Computed values

| crystal | space group | method | remark | formation energy from the elements [eV per atom] |
|---|---|---|---|---|
| Ti2WAl3 | P-3m1 | r²SCAN | - | -0.27 |
| LiInS2 | P-4m2, No. 115 | GGA-PBEsol | - | -0.94 |
| NaKPdC2 | P3m1, No. 156 | r²SCAN | - | -0.06 |
| Ge2TeS2 | Cc | r²SCAN | - | -0.16 |
| CaPtNiGa2 | I-4m2, No. 119 | AM05 | - | -0.61 |
| Cu2InScO4 | C2/m, No. 12 | r²SCAN | - | -1.97 |
| Rb2RuBr6 | Fm-3m, No. 225 | LDA | doubtful: it includes the strain energy of another functional's geometry | -1.25 |
| RbAgC2 | P4/mmm | LDA | - | 0.57 |
| WC-type HfS | P-6m2, No. 187 | MACE-MPA-0 (machine-learned potential) | - | -1.44 |
| LaScS2 | P4/mmm | MACE-MPA-0 (machine-learned potential) | - | -1.87 |
| Rb2PdF2Br2 | Pmm2 | TM | - | -1.78 |
| TaW3V4Ge4 | I4mm | r²SCAN | - | -0.09 |